Simulation summary

* Si dangling bond (three C back bonds) near the interface of SiO<sub>2</sub> with the polar faces of 4H-SiC, 0.8 Å into the 4H-SiC from interface 1, the Si face, (0001), of 4H-SiC against SiO2, total charge +1, reaction: Si-H + H in a bond of the channel → bare Si + H2: HISS (remark: one path at one site in one model; the H2 is bound to the site; an end point may not be fully relaxed; the same calculation in HSE06 missed its lab check) energy of the initial state relative to the neutral dangling bond alone, H2 in the gas and a hole at the valence edge of 4H-SiC -1.42 eV, energy of the transition state relative to the neutral dangling bond alone, H2 in the gas and a hole at the valence edge of 4H-SiC -0.77 eV, energy of the final state relative to the neutral dangling bond alone, H2 in the gas and a hole at the valence edge of 4H-SiC -1.75 eV
* carbon dangling bond back-bonded to three silicon atoms near the interface of Al<sub>2</sub>O<sub>3</sub> with the (0001) face of 4H-SiC, 1.0 Å into the 4H-SiC from interface 2, the C face, (000-1), of 4H-SiC against Al2O3, total charge +1, reaction: among the atoms of C-H + H in a bond of the channel, a step that breaks C-Si, C-H and Si-H and forms C-H, C-Si and O-Al: HSE06 hybrid DFT (remark: one path at one site in one model; this method missed its lab check) energy of the initial state relative to the neutral dangling bond alone, H2 in the gas and a hole at the valence edge of 4H-SiC -2.11 eV, energy of the final state relative to the neutral dangling bond alone, H2 in the gas and a hole at the valence edge of 4H-SiC -1.66 eV